{"compound": "In2P2S2SeTe5", "space_group": "P1", "method": "DFT-LDA", "remark": "doubtful: it includes the strain energy of another functional's geometry", "alloy formation enthalpy from the P1 parent compounds InPSSe3 and InPSTe3 [meV per atom]": 8.584}